First-principles data

G0W0 from r2SCAN (with r2SCAN's spin-orbit coupling added) run on LiNbO3-type zinc metastannate in R3c, #161 finished: computed least direct gap by G0W0 with spin-orbit coupling = 3.67 eV, computed excess of the least direct gap over the band gap by G0W0 with spin-orbit coupling = 0.00 eV
G0W0 from r2SCAN run on lithium orthovanadate in P-43m, #215 finished: computed least direct gap by G0W0 with spin-orbit coupling = 6.75 eV, computed excess of the least direct gap over the band gap by G0W0 with spin-orbit coupling = 0.00 eV